First-principles data

oxygen vacancy with 2 incorporated fluorine atoms near the interface of amorphous HfO2 on amorphous InGa3Zn2O8, distance from interface 1 into the amorphous HfO2: 5.8 Å by DFT-HSE06 (remark: one site in one model; shallow levels aren't counted) → stable charge across the gap of amorphous InGa3Zn2O8 0.00 e
an O vacancy near the interface of amorphous Al2O3 on amorphous InGa3Zn2O8, 1.1 Å into the amorphous InGa3Zn2O8 from interface 1 by TASK (remark: one site in one model; shallow levels aren't counted; a lower structure may be missing) → stable charge across the gap of amorphous InGa3Zn2O8 2 e